Computed values

Sr2HfZrO6 in Fm-3m; LDA (remark: doubtful: it includes the strain energy of another functional's geometry); formation energy -3.81 eV/atom
cubic perovskite barium germanate, at 4 GPa; LDA; volume 11.4 Å³/atom
beta-germanium nitride in No. 176, +1.5% axial strain in the [1-100] direction; PBEsol; lattice constant c 3.077 Å; density 5.228 g/cm³; mean distance to the nearest neighbour 1.839 Å; shortest distance from Ge to its first shell of neighbours 1.837 Å; longest distance from Ge to its first shell of neighbours 1.858 Å; mean transverse strain -0.449 % [observed: unstrained Ge3N4 (rhombohedral, R-3): density 5.25 g/cm³ (pycnometry); unstrained Ge3N4 (β, P63/m): a = 8.028, c = 3.077 Å]
cubic RuCu$_{2}$ in No. 225; PBE; calculated band gap 0.00 eV
NbSTe in R3m; PBE; density of states within about 0.2 eV of the Fermi level 1.051 states/eV per atom; mean Fermi velocity 2.080 10⁵ m/s
orthorhombic germanium difluoride in No. 19, (100) biaxial strain, ε$_{∥}$ = +1%, ε$_{⊥}$ = 0; rev-vdW-DF2; hole mass (harmonic mean over directions) 2.286 m_e; energy relative to the unstrained cell -0.241 meV/atom; mean in-plane stress, positive in tension 0.441 GPa
monoclinic La$_{2}$YLuO$_{6}$ in No. 6, using the La$_{2}$YScO$_{6}$ cell parameters; HSE03; calculated smallest direct gap 4.451 eV
PdCrO2 in C2/m, -3% uniaxial strain along [010]; LDA; lattice constant a 4.775 Å; lattice constant b 2.802 Å; lattice constant c 6.275 Å; density 7.764 g/cm³; mean distance to the nearest neighbour 1.935 Å; shortest distance from Cr to its first shell of neighbours 1.919 Å